first transition state in the aqueous cleavage of the Si-N bond of Si(SiH3)2(NH2)-NHSiH3 (a cluster model of silicon-rich nitride) by HF, 3 further explicit waters, etchant at 1 mol/L, associative path; at this point: Si-F forms by B3LYP-D4/C-PCM -> Si-N distance (bond to the leaving group) 1.720 Å, magnitude of the imaginary frequency 99 cm-1, Si-F distance (forming bond) 2.217 Å, angle between the forming bond and the bond to the leaving group 81 degrees
inward hopping of N atoms at the stepped (211) facet of Ir, most weakly bound atom of a 9.6 atoms/nm² N adlayer (7 per cell), the rest remaining adsorbed, from its most stable subsurface site within 2.15 Å of the surface to its most stable site at a depth of 2.15–4.3 Å by BEEF-vdW + harmonic transition-state theory on rescaled rev-vdW-DF2 geometries and vibrations (remark: not checked against measurements) -> log10 of the rate constant in s⁻¹ (200 °C) -4.8, log10 of the rate constant in s⁻¹ (300 °C) -1.6, log10 of the rate constant in s⁻¹ (400 °C) 0.6